DFT results

Lu2Ni2In (1 0 0) surface [No. 127], 10.8 Å thick film by optB88-vdW (remark: doubtful) → density of states within about 0.2 eV of the Fermi energy 0.669 states/eV per atom
ScZrRuGa [No. 99] by OFR2 → density of states within about 0.2 eV of the Fermi energy 0.329 states/eV per atom, Fermi-surface average of v_F 3.318 10⁵ m/s
Pt5Al [Cmmm], (010) surface, 11.7 Å film by BEEF-vdW (remark: doubtful) → density of states within about 0.2 eV of the Fermi energy 0.893 states/eV per atom
ZrNiSi2 [Cmcm], (001) surface, 7.6 Å film by LDA → density of states within about 0.2 eV of the Fermi energy 0.517 states/eV per atom
Ta2Ni3 [No. 129] by r²SCAN+SOC → density of states within about 0.2 eV of the Fermi energy 0.435 states/eV per atom
Nb4CrN5 (1 0 0) surface [No. 87], 10.3 Å thick film by r2SCAN → density of states within about 0.2 eV of the Fermi energy 0.327 states/eV per atom, spin polarisation in the vicinity of the Fermi level 14.27 %
ZrIn2, slab cut parallel to the (001) plane, ca. 14 Å thick by LDA → density of states within about 0.2 eV of the Fermi energy 0.407 states/eV per atom
Nb2WS4Se2 [Cm] by HSE06+D3(BJ) → density of states within about 0.2 eV of the Fermi energy 0.483 states/eV per atom
DyCd [Pm-3m] by r2SCAN → density of states within about 0.2 eV of the Fermi energy 4.612 states/eV per atom, Fermi-surface average of v_F 0.987 10⁵ m/s, spin polarisation in the vicinity of the Fermi level -83.28 %, largest local spin magnetic moment μ_spin 4.725 μB
AgInBi [F-43m], (110) surface, 7.2 Å film by PBEsol+D3(BJ) (remark: doubtful) → density of states within about 0.2 eV of the Fermi energy 0.525 states/eV per atom
Mg4ZnGa (1 1 0) surface [No. 123], 6.9 Å thick film by PBEsol (remark: doubtful) → density of states within about 0.2 eV of the Fermi energy 0.474 states/eV per atom
SrIrSi (0 0 1) surface [No. 198], 12.9 Å thick film by SOGGA → density of states within about 0.2 eV of the Fermi energy 0.514 states/eV per atom
SrSb2 [P21/m], (010) surface, 10.8 Å film by HSE06 → density of states within about 0.2 eV of the Fermi energy 0.538 states/eV per atom
Ni2PTe2 [No. 194], freestanding sheet, 1 ML by HSE06+D3(BJ) → density of states within about 0.2 eV of the Fermi energy 0.368 states/eV per atom
RhPt5, slab cut parallel to the (100) plane, approximately 10 Å thick, with Ir on the outermost Pt sites by LDA → density of states within about 0.2 eV of the Fermi energy 1.684 states/eV per atom
BaMg3 (1 1 0) surface [No. 225], 11.0 Å thick film by r2SCAN → density of states within about 0.2 eV of the Fermi energy 0.769 states/eV per atom
TiNb5 (1 0 0) surface [No. 65], 4.6 Å thick film by HSEsol → density of states within about 0.2 eV of the Fermi energy 1.068 states/eV per atom
MgHf2Ir3 [P4/mmm] by r²SCAN+SOC (remark: doubtful) → density of states within about 0.2 eV of the Fermi energy 0.388 states/eV per atom
Nb5AlSn2 [I4/mcm], (101) surface, 6.9 Å film by PBEsol → density of states within about 0.2 eV of the Fermi energy 0.939 states/eV per atom
Rh5Ge2Si (1 0 0) surface [No. 55], 13.4 Å thick film by PBEsol → density of states within about 0.2 eV of the Fermi energy 0.657 states/eV per atom
AuAg4Zn4 [I4/mmm], (110) surface, 18.6 Å film by r2SCAN → density of states within about 0.2 eV of the Fermi energy 0.287 states/eV per atom
BaNi2Ga2 (1 0 0) surface [No. 139], 8.3 Å thick film by r2SCAN → density of states within about 0.2 eV of the Fermi energy 0.584 states/eV per atom
La3V2N6 (1 0 1) surface [No. 139], 11.4 Å thick film by r²SCAN+SOC → density of states within about 0.2 eV of the Fermi energy 0.267 states/eV per atom
In2Se (0 0 1) surface [No. 63], 15.0 Å thick film by HSE06 → density of states within about 0.2 eV of the Fermi energy 0.146 states/eV per atom